Computed values

| compound | space group | system | method | remark | result |
|---|---|---|---|---|---|
| Cl on O's site in amorphous In-Ga-Zn oxide (In:Ga:Zn = 5:1:3) | - | charge -1, as a chloride ion, with two electrons trapped near it, with Cl bonded to In at 2.48 Å, In at 2.65 Å, In at 2.78 Å | r2SCAN meta-GGA | a learned potential made the glass; in a larger cell the conduction band may take its electrons | harmonic wavenumber of the highest localised defect vibration (host immobilised) 299 1/cm; Bader charge on that Cl atom -0.64 e |
| Ta-site Au in amorphous Ta36Si14N50 | - | mean over sites | RPBE on r²SCAN geometries | not checked against measurements; a learned potential made the glass; the glass settled further at some sites; some hops differ from the host atom's; only 1 site gave a value; sites were chosen for an easy hop of the host's atom | impurity–vacancy binding energy with a neighboring V_Ta (positive values mean attraction) -0.06 eV; Q − Q_self for the vacancy hop, with Ta as the self-diffusing atom (barrier difference less binding) -0.53 eV |
| monoclinic HfO2 | P21/c | N on O's site next to N on O's site, charge +2, at a 3-fold site of O, C1 symmetry | r2SCAN meta-GGA | the ground state's spin is unsure | N–N bond length at the defect 1.268 angstrom; total spin magnetic moment 2 Bohr magnetons |
| BH2N(CH3)2* fragmentation step giving N(CH3)2* + BH2* on an Mo(321) slab | - | - | harmonic transition-state theory on rev-vdW-DF2 | this method missed its lab check on barriers | log10 of the forward rate constant in s⁻¹ at 200 °C 4.6; log10 of the forward rate constant in s⁻¹ at 300 °C 6.2; log10 of the forward rate constant in s⁻¹ at 400 °C 7.4; log10 of the site-normalized backward rate constant in s⁻¹ at unit coverages, 300 °C -0.5; log10 of the probability of reaction per surface impingement from the gas at 300 °C 0.0 |
| amorphous SiO2 with 4.1 Si-CH3 per nm² | - | tricarbonyl(trimethylenemethane)ruthenium adsorbed, 1.45 nm² cell | transition-state theory on ωB97M-V//r²SCAN+rVV10 | not checked against measurements; one patch of a glass that a learned potential made; the slab may have a lower form | Arrhenius E_des for intact molecular desorption at 250 °C 0.47 eV; log10 of the molecular desorption rate constant in s⁻¹ at 150 °C 11.2; log10 of the molecular desorption rate constant in s⁻¹ at 250 °C 12.3; log10 of the molecular desorption rate constant in s⁻¹ at 350 °C 13.0 |
| gas-phase dissociative ionization e⁻ + tmeda → (CH3)2NCH2CH2⁺ (rearranged) + NMe2 + 2 e⁻ | - | parent molecule: tetramethylethylenediamine | PBE0-D3(BJ)//ωB97X-D3(BJ) | - | thermochemical threshold E_th(0 K) 7.83 eV |
| hexagonal lanthanum(III) oxide | - | substitutional S impurity at the O site, on the 1a site with 6 La + 6 O neighbours at a mean 2.94 Å, with the pure elements as reservoirs | HSE06 hybrid DFT | not checked against measurements | defect formation energy at mid-gap 1.92 eV; most stable charge state with the Fermi level at midgap 0.00 e; energy of formation for net charge 0 with the electron chemical potential at the VBM 1.92 eV |
| low-density amorphous InGaZnO4 (5.24 g/cm³) | - | In atom (bonded to 6 O; 3.94 Å from the defect) at an O vacancy (charge 0; the missing O was bonded to 2 In and 1 Ga; nearest metals In at 2.4 Å, In at 2.5 Å, Ga at 3.1 Å, Ga at 3.4 Å and In at 3.5 Å) | LAK on r²SCAN geometries | such values missed their lab check, which had only other elements; a learned potential made the glass | quadrupole coupling constant C_Q of ¹¹⁵In 142 MHz |
| carborundum | No. 186 | substitutional Ti on the Si site at the (4,4) quadruple Shockley stacking fault on the (0001) plane, 4H polytype, Zhdanov numbers counted towards the Si face, charge 0 | r²SCAN (VASP) | - | relaxation volume far from the fault 5.4 Å³ |
| a parallel bilayer of PtSe2 on GaSe sliding from AbbA BcA to AbbA CaB stacking | - | sites lettered from the bottom, anions in capitals, strained to a common lattice | DFT-LDA | not checked against measurements | lattice constant a 3.693 angstrom; change in electrostatic potential difference across the slab (vacuum above minus vacuum below) 166.7 mV; switchable P_2D (half the absolute change in vertical dipole per area) 0.738 pC/m; sliding barrier (out of AbbA CaB stacking) 21.92 meV per unit cell; sliding barrier per area (out of AbbA CaB stacking) 1.856 meV/Å²; sliding barrier (out of AbbA BcA stacking) 20.55 meV per unit cell |
| amorphous In-Ga-Zn oxide (In:Ga:Zn = 1:3:6) | - | Ga atom (bonded to 4 O; to 5 O without the defect; 2.31 Å from the defect) at an O vacancy holding one H (charge +1; as H on metal; the missing O was bonded to 2 Ga and 1 Zn; nearest metals Ga at 1.8 Å, Zn at 2.3 Å, Ga at 2.3 Å, Zn at 3.1 Å and Ga at 3.1 Å) | r2SCAN meta-GGA | not checked against measurements; a learned potential made the glass; without the cell's charged background, about 0.2 eV higher per unit of positive charge; with the core hole its sign may differ | initial-state Ga 1s binding energy relative to the average for gallium in the defect-free film 0.29 eV; Ga 1s binding energy shift in the initial-state approximation, relative to the same atom without the defect 0.33 eV |
| Ni(CH2CHCH2)(CH2CHCH) adsorbate on the Al/Ni-terminated NiAl(110) facet | - | - | rev-vdW-DF2 | - | shortest bond from adsorbate Ni to surface Ni 2.39 angstrom; nearest surface Al distance from adsorbate Ni 2.64 angstrom; nearest surface Ni distance from adsorbate C 1.97 angstrom; nearest surface Al distance from adsorbate C 2.46 angstrom; longest nickel-carbon bond length in the adsorbate 2.10 angstrom; longest C-C bond length in the adsorbate 1.46 angstrom |